Calculated properties

When neutral interstitial oxygen in Pd3Cu5 in Cmmm (32-site supercell) is calculated with SG4, the density of states within about 0.4 eV of the Fermi level is 0.580 states/eV per atom.